Computed values

| crystal | space group | case | method | result |
|---|---|---|---|---|
| AlVO4 | P-1 | O 1s core level | HSE | BE relative to the VBM 526.87 eV |
| CuBaP₂O₇ | No. 2 | XPS P 2p signal, reference: CoP, in space group 62 | r²SCAN | BE relative to the VBM 131.50 eV; BE shift 2.00 eV; initial-state shift -0.61 eV; screening contribution to the core-level shift 2.61 eV |
| TiZrBa₂O₆ | No. 225 | XPS Ba 3d signal, reference: barium, in space group 229 | r²SCAN | BE relative to the VBM 777.61 eV; BE shift -2.89 eV; initial-state shift -4.64 eV; screening contribution to the core-level shift 1.75 eV |
| karrooite (MgTi2O5) | Cmcm | Ti 2p3/2 core level | HSE | BE relative to the VBM 455.15 eV |
| ordered Cd₀.₇₅Zn₀.₂₅Se | No. 215 | XPS Se 3d signal, reference: 2H-NbSe2, in space group 194 | r²SCAN | BE relative to the VBM 53.16 eV; BE shift 0.06 eV; initial-state shift -0.61 eV; screening contribution to the core-level shift 0.67 eV |
| RuO4 | C2/c | Ru 3d5/2 core level | HSE | BE relative to the VBM 282.54 eV |
| scheelite VGdO₄ | - | XPS O 1s signal | HSE | BE relative to the VBM 526.38 eV |
| Ba₃Si₂B₆O₁₆ | No. 2 | XPS B 1s signal, reference: ZrB2, in space group 191 | r²SCAN | BE relative to the VBM 189.82 eV; BE shift 1.92 eV; initial-state shift -1.12 eV; screening contribution to the core-level shift 3.04 eV |